N2ScY [P3m1] by WC → effective mass of electrons 0.68 m₀
Sc3InAl2N6 [Cm], -0.75% biaxial strain in the (001) plane by DFT-PBEsol → effective mass of electrons 0.48 m₀
PbBF4I [F-43m] by DFT-PBE → effective mass of electrons 1.24 m₀
Mo4S5Se3 [P3m1] by SCAN → effective mass of electrons 0.76 m₀
Al2N5Sc2Y [C2/m] by rev-vdW-DF2 (remark: doubtful) → effective mass of electrons 0.32 m₀
Al5P3Sb2 [R3m] by DFT (r2SCAN) → effective mass of electrons 0.35 m₀
Al2BiLaO6 [Fm-3m], on the lattice of LaLuAl2O6 by RPBE → effective mass of electrons 0.26 m₀
titanium orthosilicate (TiSiO4) [P-6m2], +2% uniaxial strain along [1-100] by DFT (LDA) (remark: doubtful) → effective mass of electrons 6.37 m₀
GeSi5N8 [I-4], +3% biaxial strain in the (110) plane by DFT-PBE → effective mass of electrons 0.50 m₀
Cd2HgZn2S5 [Cm] by PW91 → effective mass of electrons 0.12 m₀
Ba2O6SnTi [P4/mmm], at 12 GPa by DFT (LDA) (remark: doubtful) → effective mass of electrons 0.63 m₀
Cu2Nb2O7 [C2] by DFT-PBE → effective mass of electrons 2.14 m₀